First-principles data

[r2SCAN+rVV10] (0001)-oriented LiBi₂Te₄ surface (R3̄m): surface energy = 0.19 J m⁻²